First-principles data

According to DFT-r2SCAN, La2Ce2O7 (space group Fd-3m) has a La 5d orbital occupancy per atom of 1.1, a lanthanum 5d band centre (filled states only, valence band top at zero) of -1.87 eV, a La 4f orbital occupancy per atom of 0.2, a lanthanum 4f band centre (filled states only, valence band top at zero) of -0.88 eV, a Ce 5d orbital occupancy per atom of 1.4 and a cerium 5d band centre (filled states only, valence band top at zero) of -2.30 eV.

At the DFT-r2SCAN level, PdPtCu2 (space group Fm-3m) shows a bare plasma frequency ωpl of 5.78 eV, an RMS Fermi velocity of 4.01 ×10⁵ m/s and a product of resistivity and mean free path of 8.44 ×10⁻¹⁶ Ω m².

According to DFT-r2SCAN, Ca3Ga4Si2 (space group C2/m) has a formation energy per atom of -0.57 eV atom⁻¹.

At the DFT-HSE06 level, Cs2Fe(SO4)2·2H2O (space group P-1) shows a calculated smallest direct band-gap energy Eg,dir of 4.36 eV.

At the DFT-r2SCAN level, V6CrCo (space group Pm-3) shows an average net Bader charge per V atom of 0.42 e, an average net Bader charge per Cr atom of -0.91 e and an average net Bader charge per Co atom of -1.59 e.

According to DFT-r2SCAN, ZrGeAs (space group P4/nmm) has a (ρλ)_max (worst transport axis) of 60.1 ×10⁻¹⁶ Ω m².

At the r²SCAN+rVV10 level, C12H26Br2N2O2 (space group P-1) shows a C11 of 18.3 GPa, a C12 of 13.7 GPa, a C13 of 7.8 GPa, a C22 of 28.9 GPa, a C23 of 11.0 GPa and a C33 of 23.4 GPa.

According to DFT-r2SCAN, HfNiSi3 (space group Cmmm) has a (ρλ)_max (worst transport axis) of 51.6 ×10⁻¹⁶ Ω m².

According to r²SCAN+rVV10, C16H18ClN3O2 (space group P-1) has an average Bader volume of C of 9.8 Å^3, an average Bader volume of H of 5.0 Å^3, an average Bader volume of O of 20.6 Å^3, an average Bader volume of N of 13.4 Å^3 and an average Bader volume of Cl of 34.9 Å^3.

According to r²SCAN+rVV10, SrLa2As3 (space group P-3m1) has a (ρλ)_max (worst transport axis) of 30.2 ×10⁻¹⁶ Ω m².

According to r²SCAN+U, KFePO4 (space group P21/c) has an average Bader volume of K of 20.2 Å^3, an average Bader volume of Fe of 12.5 Å^3, an average Bader volume of P of 2.8 Å^3 and an average Bader volume of O of 16.8 Å^3.

At the DFT-r2SCAN level, Ba2CdBiSb (space group Cmc21) shows a r2SCAN Eg w/o SOC of 0.60 eV.

At the DFT-r2SCAN level, LaInS3 (space group Pnma) shows an electron effective mass m* of 0.61 mₑ.

At the DFT-r2SCAN level, Ca7MnN6 (space group Pbcn) shows a total magnetic moment per atom of 0.00 μ_B/atom.

According to DFT-r2SCAN, Ni2PdPtSn2 (space group P4mm) (remark: elastically unstable) has a C11 of 180 GPa, a C12 of 126 GPa, a C13 of 131 GPa, a C33 of 245 GPa, a C44 of -46.7 GPa and a C66 of 55.3 GPa.

According to DFT-HSE06, FrAtBr2 (space group R-3m) has a calculated energy band gap of 2.59 eV.

According to r²SCAN+rVV10, K4AuBr2Cl (space group P2/m) has an atomic volume of 34.0 Å³ per atom.

According to DFT-r2SCAN, CaCu4Al2 (space group I4/mmm) has a C11 of 183 GPa, a C12 of 86.6 GPa, a C13 of 43.7 GPa, a C33 of 209 GPa, a C44 of 44.7 GPa and a C66 of 38.9 GPa.

At the DFT-r2SCAN level, RbSr2RuO5 (space group Immm) shows a Rb 4p orbital occupancy per atom of 6.0, a rubidium 4p band centre (filled states only, valence band top at zero) of -9.76 eV, a Ru 4d orbital occupancy per atom of 5.6, a ruthenium 4d band centre (filled states only, valence band top at zero) of -3.95 eV, an O 2p orbital occupancy per atom of 5.1 and an oxygen 2p band centre (filled states only, valence band top at zero) of -2.18 eV.

According to DFT-r2SCAN, Mg5HfPt6 (space group Cmmm) has a reflectivity (450 nm) of 55 %, a reflectivity (550 nm) of 59 %, a reflectivity (633 nm) of 66 % and a reflectivity (650 nm) of 67 %.

According to DFT-r2SCAN, Sc3Cu4Ga2 (space group C2/m) has a C11 of 170 GPa, a C12 of 76.4 GPa, a C13 of 66.2 GPa, a C22 of 203 GPa, a C23 of 74.2 GPa and a C33 of 153 GPa.

According to DFT-r2SCAN, TiNiRuRh (space group Pmmm) has an interband part of Im ε(ω) at a photon energy of 0.5 eV of 55, an interband part of Im ε(ω) at a photon energy of 0.75 eV of 49, an interband part of Im ε(ω) at a photon energy of 1 eV of 46, an interband part of Im ε(ω) at a photon energy of 1.25 eV of 48, an interband part of Im ε(ω) at a photon energy of 1.5 eV of 41 and an interband part of Im ε(ω) at a photon energy of 2 eV of 44.

According to DFT-r2SCAN, K3Mg2HgF9 (space group P-3m1) has an electron density-of-states effective mass of 0.86 mₑ, a NC (300 K) of 2e+19 per cm³, an energy of the next conduction band above the lowest one of 4.06 eV, a mh of 8.4 mₑ, a hole DOS effective mass of 20 mₑ and a NV (300 K) of 2.2e+21 per cm³.

At the DFT-r2SCAN level, Ba2Sc2Sn2O (space group I4/mmm) shows a reflectivity (450 nm) of 37 %, a reflectivity (550 nm) of 41 %, a reflectivity (633 nm) of 36 % and a reflectivity (650 nm) of 38 %.